With r²SCAN, we obtain for TiCu2As2 (P-3m1) (on the lattice of Cu2HfAs2) a mean distance to the nearest neighbour of 2.488 Å and a mean distance from the Ti site to its 6 nearest neighbours of 2.706 Å. Calculations on Ga2Al2N3P (P3m1) (+1.6% biaxial strain in the (0001) plane, other dimensions held) with r²SCAN yield a mean distance to the nearest neighbour of 1.974 Å, a shortest distance from Ga to its first shell of neighbours of 1.979 Å and a longest distance from Ga to its first shell of neighbours of 2.212 Å.